Calculated properties

1. YAG (Al5Y3O12), Br substitutional on O (BrO): DD-RSH-CAM distance from the Br atom to its nearest neighbour, Al (charge 0) 2.29 Å, displacement of the Br atom from the lattice site (charge 0) 0.27 Å, distance from the Br atom to its nearest neighbour, Al (charge -1) 2.41 Å, displacement of the Br atom from the lattice site (charge -1) 0.37 Å